InGaSeS2 (space group Cmc21) by G0W0 with spin-orbit coupling → calculated E_g 2.64 eV
Fe2O(AsO4) (space group C2/c) by r²SCAN+U → maximum magnetic moment on an individual atom 3.95 μ_B, magnetization 0.00 T
Tc5Si3 (space group I4/mcm) by DFT-r2SCAN → magnetic moment per atom 0.00 μ_B/atom
BaTe2 (space group Pa-3) by DFT-PBE → formation energy from the elements -1.10 eV per atom
CsZrVF7 (space group Cmcm) by DFT-r2SCAN → D_calc 4.33 g/cm³, atomization energy per atom 5.30 eV per atom
NaV3O6 (space group Cmcm) by r²SCAN+U → formation energy from the elements -2.39 eV per atom
ZrWC2 (space group P6_3/mmc) by DFT-r2SCAN → formation energy from the elements -0.51 eV per atom
alpha-Cs2MoO4 by an optimally tuned hybrid with spin-orbit coupling → calculated E_g 7.84 eV